* (010)-oriented titanium orthosilicate surface (space group Cmmm), film thickness 9.4 Å: HSE03 electron affinity χ 6.41 eV
* pyrite-type silicon diphosphide, Sb dopant on a Si site (Sb(Si)), 1 in every 8 substituted: optB86b-vdW density of electronic states g(E) within roughly 0.4 eV on either side of the Fermi level 0.138 states/eV per atom
* AlGa₅P₂As₄ (space group P1): GFN1-xTB (tight binding) compression modulus 56 GPa
* ordered Si₂.₅Ge₀.₅C₂ (space group P1): PET-OMat-S (machine-learned potential) volume 12.5 Å³ per atom
* (112̄0)-oriented ordered In₀.₅Al₀.₅P₀.₅As₀.₅ surface (space group R3m), film thickness 8.2 Å: LAK electron affinity χ 3.78 eV
* (112̄0)-oriented Hf₃NbC₄ surface (space group R3̄m), film thickness 4.9 Å: r²SCAN electron work function 3.70 eV
* (111)-oriented AgCo₃ surface (space group Pm3̄m), film thickness 6.4 Å: PBE calculated band gap 0.00 eV
* (100)-oriented ordered RhGe₀.₅Si₀.₅ surface (space group Pmn2₁), film thickness 6.4 Å: PET-OMat-S (machine-learned potential) surface formation energy 1.44 J/m2
* aluminum, (0001) slab, ~12 Å thick, outermost Al replaced by Ge: r²SCAN electron work function 4.30 eV
* aluminum nitride, 2D slab: LDA electron affinity χ 2.64 eV
* PbTiCl₃I₃ (space group P3), 2D slab, number of layers: 1: PBE+D3(BJ) calculated band gap 1.22 eV
* Ca3Ag3SbPAs (space group P-6): PET-OMAD-S+D3(BJ) (machine-learned potential) formation energy from the elements -0.80 eV per atom
* Bi₃SbTe₆ (space group Cm), 2D slab, 2-layer-thick film: PBE+D4 calculated lowest direct band-gap energy E_dir 0.530 eV
* FeNiB₂, (010) slab, ≈7-Å-thick layer with the outermost Fe substituted by Pd, indices in the ordered crystal's lattice basis: r²SCAN (remark: doubtful) electron work function 4.90 eV
* WMoSe4 (space group P-3m1), neutral Se-on-Mo antisite, 36-atom cell, from the pure elements: optB88-vdW (remark: doubtful: it includes the strain energy of another functional's geometry) formation enthalpy 5.28 eV
* Hf₃NbN₄ (space group Pm3̄m): AM05 density of electronic states g(E) within roughly 0.4 eV on either side of the Fermi level 0.398 states/eV per atom
* B₆C₃SeS₂, neutral antisite Se on the S sublattice (Se(S)) in a sheet, 36-atom simulation cell: HSE06 calculated max. energy gap near E_F 1.938 eV, calculated energy of the lowest unoccupied state relative to the highest occupied state 1.938 eV
* (110)-oriented gallium phosphide surface, film thickness 13.5 Å: PBEsol+D3(BJ) surface formation energy 1.16 J/m2 [experimental value: surface energy = 1.9 J/m² (zinc-blende, (110) face)]
* Ta₂V (space group I4/mmm): PET-MAD-S 1.6 (machine-learned potential) formation energy from the elements -0.02 eV per atom
* (110)-oriented FeW₃ surface (space group Fm3̄m), film thickness 4.4 Å: PBEsol surface formation energy 3.09 J/m2
* HgPBr (space group Cm): PBE+D3(BJ) lattice constant a 7.629 Å, cell length b 4.369 Å, lattice parameter c 5.744 Å, crystal density 6.056 g cm⁻³, nearest-neighbor distance averaged over all atoms 2.389 Å, ∠(a, c) of the conventional cell 116.9 degrees
* (110)-oriented gallium antimonide surface, film thickness 17.3 Å: PET-OMAD-S (machine-learned potential) surface formation energy 0.52 J/m2
* (112̄0)-oriented ordered In₀.₄Al₀.₆Sb surface (space group R3m), film thickness 4.5 Å: PBEsol surface formation energy 0.45 J/m2
* CrB-type CaSi (space group Cmcm), (001) surface, 9.7 Å film: MACE-MPA-0 (machine-learned potential) surface formation energy 0.84 J/m2